Calculated properties

1. vapor-phase oxidative addition (OA) step Rh(CH2CHCH2)(CO)2 + CH4 → RhH(CH2CHCH2)(CH3)(CO)2: r2SCAN-D4//ωB97X-D3(BJ) (remark: the same calculation in ωB97M-V missed its lab check on transition metals' reaction enthalpies; a species has a lower, rearranged form) molar reaction enthalpy Δ_rH at T = 298 K 104.0 kJ/mol
2. OH-terminated bixbyite In2O3(111) with a bridging OH density of 3.4 nm⁻², N atom (in C4H13N2Si; bonded to 2 C and Si) of the adsorbed product of the step O-H* + SiH(NMe2)3 → O-SiH(NMe2)2* + HNMe2, adsorbate coverage of 0.56 per nm²: PBEsol ΔSCF on r2SCAN+rVV10 geometries (remark: not checked against measurements; the product may have lower forms) N 1s core-level shift (CLS) referenced to N with 2 C and one Si as bonded neighbors in the free tris(dimethylamino)silane (3DMAS) molecule -0.61 eV
3. anatase TiO2 co-doped with 3 V and 1 Li on Ti sites per 16 formula units, most stable configuration found, fully relaxed cell, P1 symmetry, ideal anatase axes with a ≤ b: r2SCAN+rVV10 (remark: not checked against measurements; includes local shifts around the defects) polar displacement parallel to a averaged over titanium sites 0.005 Å, average polar displacement of Ti along b 0.010 Å, average polar displacement of Ti along c 0.010 Å
4. gaseous SiClI2, name: chlorodiiodosilyl radical: G0W0@ωB97X-D3(BJ)//ωB97X-D3(BJ) (remark: not checked against measurements) BE of occupied level 7 (levels counted from the highest, degeneracies grouped) 11.5 eV, BE of occupied level 8 (levels counted from the highest, degeneracies grouped) 11.7 eV, BE of occupied level 9 (levels counted from the highest, degeneracies grouped) 12.7 eV, BE of occupied level 10 (levels counted from the highest, degeneracies grouped) 13.2 eV, BE of occupied level 11 (levels counted from the highest, degeneracies grouped) 13.4 eV, BE of occupied level 12 (levels counted from the highest, degeneracies grouped) 13.8 eV
5. Ir(CH2CHCH2)2* + O* → Ir(CH2CHCH2)* + CH2CH(CH2)O* step on the (100) surface of Ir: r2SCAN+rVV10//rev-vdW-DF2 (remark: the same calculation in rev-vdW-DF2 missed its lab check; only an estimate, as no saddle converged) activation barrier with respect to the separately adsorbed reactants 3.16 eV
6. thermal ALD of Ni2Al3 on Al-terminated Ni2Al3(10-11) from Ni(acac)2, then AlCl3, then H2, doses: 10 Pa for 2 s then 100 Pa for 10 s then 100 Pa for 10 s, with 5 s purges, acac: acetylacetonate: a mean-field microkinetic model on optB88-vdW//rev-vdW-DF2 (worse than guessing on published processes) (remark: this model missed its lab check; the precursor already loosens a ligand as it lands; the model has no sink for the precursor's carbon, so any that stays limits growth; saturation is unsure, as dense layers rebuild the surface; no growth of Ni2Al3, with solid Al2O3 favoured; that may be false, as this functional puts deposition too far uphill) net Al gain per ALD cycle at a substrate temperature of 100 °C 0.00 atoms/nm², net Ni gain per ALD cycle at a substrate temperature of 100 °C 0.00 atoms/nm²
7. lone Ga ad-atom on Ti(0001): transition-state theory on RPBE with PBEsol's prefactor (remark: the same calculation in r2SCAN+rVV10 missed its lab check on barriers; only a scale, as the barrier is under 3 kT) rate constant k_hop(250 °C) per path, easiest direction 2.3e+11 s⁻¹, rate constant k_hop(400 °C) per path, easiest direction 4.1e+11 s⁻¹
8. oxygen vacancy in amorphous indium–tantalum oxide (In:Ta atomic ratio 5:1), Fermi level at the conduction band minimum (CBM), statistics over 11 possible electron trap sites: DD-PBE0 (remark: a learned potential made the glass; not checked against measurements; single trapped electrons weren't searched, and may be lower in hybrids) site fraction with stable q = +2 55 %, site fraction with stable q = 0 45 %